Calculated properties

According to r2SCAN meta-GGA, Al2MgGeN4 (I-42m, #121) has a net magnetic moment μ of 0.00 μ_B/atom.